Calculated properties

Calculations on Pt diffusion along the Σ3 (111)[1-10] symmetric tilt grain boundary in fcc Cu with DFT-PBEsol (remark: the same calculation in r2SCAN missed its lab check) yield an energy of the substitutional Pt above the most stable state of Pt there of 0.00 eV and an energy of the pair of substitutional Pt and a vacancy on Cu sites above the most stable state of Pt there of 1.23 eV.